First-principles data

formula	symmetry	case	functional	remark	quadrupole interaction constant eQV_zz/h for zirconium-91 [MHz]	spin density integrated over the atom's Voronoi cell [electrons]
monoclinic zirconia	No. 14	Ti_{Zr}–Ge_{Zr} center, charge +1, spin 1/2, about C1 symmetry, nucleus: Zr with 7 O at 2.02 to 2.32 Å, 2.23 Å from the atom with the most spin	r2SCAN on HSE06 geometries	a lower, rearranged state exists	-29.3	-0.007